When the aqueous conversion of [Zr(C2H4NO2)2(OH)3]⁻ (pentagonal bipyramidal, singlet, ligand bound by 2 amine N and 2 carboxyl O) to [Zr(C2H4NO2)2(OH)3(H2O)]⁻ (dodecahedral, singlet, ligand bound by 2 amine N and 2 carboxyl O) (balanced by liquid water; ligand, in any protonation state: glycinate) is calculated with PBE0-D3(BJ)/SMD//B3LYP-D4 with no outer waters (remark: not checked against measurements), the standard Gibbs energy change (ΔG°, 25 °C) is 35.8 kJ/mol. We ran HSE06 on near-interfacial V_N in an amorphous Al2O3/Si3N4 bilayer, both layers amorphous (distance to interface 2 = 1.2 Å, in a-Si3N4, Si coordination number 3) (remark: one site in one model; a metastable level; the defect moves or rebonds away from this site; this method missed its lab check; includes rebonding) and found that its vertical charge transition level above the VBM of amorphous Si3N4 (charge 0 → +1) is 0.87 eV, its relaxation energy after the vertical transition from charge 0 to +1 is 1.59 eV and its offset ΔQ of the potential energy minima in the configuration coordinate diagram, +1/0 is 2.7 amu^½ Å. We ran r2SCAN on a Zn atom (with a share of the trapped electrons; neighbours O at 1.92, 1.99 and 2.13 Å; nearest metal Zn at 2.39 Å; 1.83 Å from the defect) at an O vacancy with one H 3.9 Å away (charge -1; as H on metal; the missing O was bonded to 1 In and 3 Zn; the metals nearest to the vacant site are Zn at 1.5 Å, Zn at 1.7 Å, Zn at 1.8 Å, Zn at 2.6 Å and Zn at 2.9 Å) in amorphous InZnO_x (In/Zn = 1/3) (remark: a learned potential made the glass; metals trap two of the electrons, and in HSE06 such forms are almost never as stable as charge +1) and found that its change in s-orbital occupation in the atomic sphere relative to the same atom in the defect-free structure is 0.05. When vacancy-assisted gallium migration in tetragonal IrO2 (space group P42/mnm, no. 136) (on the Ir sublattice, in a pair with one Ir vacancy) is calculated with RPBE on r2SCAN geometries (remark: not checked against measurements), the solute–vacancy binding energy (positive = attractive) is 0.00 eV. When a Ga atom (neighbours O at 1.88, 1.89, 1.90, 1.99 and 2.12 Å; nearest metal Ga at 2.88 Å; 6.07 Å from the defect) at an O vacancy holding one H (charge 0; as H on metal; the missing O was bonded to 2 Ga and 2 Zn; nearest metals Zn at 1.9 Å, Ga at 2.0 Å, Zn at 2.4 Å, Ga at 2.4 Å and Zn at 3.4 Å) in amorphous Ga-Zn oxide (Ga:Zn = 2:1) is calculated with r2SCAN (remark: a learned potential made the glass; it may ionize in a larger cell; this form is never the stable one in HSE06), the s-orbital spin population in the atom's PAW sphere is 0.008 electrons, the α minus β p-electron population in the atom's PAW sphere is 0.004 electrons and the local d spin magnetization in the PAW sphere is 0.001 electrons. When an O atom (bonded to 3 Zn; to 4 Zn without the defect; 2.44 Å from the defect) at an O vacancy (charge 0; the missing O was bonded to 4 Zn; nearest metals Zn at 1.6 Å, Zn at 1.8 Å, Zn at 1.8 Å, Zn at 2.2 Å and Zn at 2.7 Å) in amorphous InZnO_x (In/Zn = 1/5) is calculated with r2SCAN (remark: not checked against measurements; a learned potential made the glass; it may ionize in a larger cell; with the core hole its sign may differ), the initial-state O 1s core-level shift (CLS) from the mean O binding energy in the defect-free film is -0.01 eV and the initial-state O 1s core-level shift (CLS) from the same atom's binding energy in the pristine structure is -0.01 eV. When O-site F in amorphous Ga-Zn mixed oxide ([Ga]:[Zn] = 5:1) (relative to half a molecule each of F2 and O2, electron chemical potential at the CBM, O site with original nearest neighbours Ga at 1.84, 1.86 Å and Zn at 2.03 Å) is calculated with HISS (remark: a learned potential made the glass; not checked against measurements; one site in one model; the ion has left its site, so it's more like an interstitial near a neutral vacancy), the formation energy of the defect in the -1 charge state is -0.33 eV. We ran TASK on Ga on Al's site near the interface of amorphous Al2O3 on amorphous In3GaZn2O8 (5.1 Å into the amorphous Al2O3 from interface 1, at a site bonded to 5 O) (remark: one site in one model; shallow levels aren't counted) and found that its thermodynamically stable charge state for all Fermi levels in the gap of amorphous In3GaZn2O8 is 0.00 e.